- cubic Ta4Ra3O12 (No. 229): r2SCAN meta-GGA formation energy -3.10 eV atom⁻¹
- hexagonal Nb3LuO6 (No. 189): r2SCAN meta-GGA formation energy -2.97 eV atom⁻¹
- Nb3Se7 (P63/m): vdW-DF-cx formation energy -0.71 eV atom⁻¹
- monoclinic Cd2HgSrGeS6 (No. 9): HSE06 hybrid DFT formation energy -0.86 eV atom⁻¹
- rhombohedral ZrYbS3 (No. 148): r2SCAN+rVV10 formation energy -2.06 eV atom⁻¹
- monoclinic Cd3Na2GeO6 (No. 12): r2SCAN meta-GGA formation energy -1.51 eV atom⁻¹
- rhombohedral ordered Hf0.75Zr2.25O (No. 155): r2SCAN meta-GGA formation energy -1.51 eV atom⁻¹
- Ag2S (Cmcm): HSEsol formation energy -0.12 eV atom⁻¹ [experiment: Ag2S (rhombic, P21/c): formation enthalpy = -32 kJ/mol, or -0.111 eV/atom (298 K)]